Simulation summary

crystal  functional  remark  forward activation barrier from the adsorbed reactant [eV]
the reaction CH2C(O)CHCHC(CC)CC* → CH2C(O)CHCC(CC)CC* + H* on Ru(10-11)  optB88-vdW//rev-vdW-DF2  the same calculation in rev-vdW-DF2 missed its lab check  0.94